Calculated properties

HISS+SOC gives HgPbTe2 [P-4m2] a theoretical electronic band gap of 0.24 eV.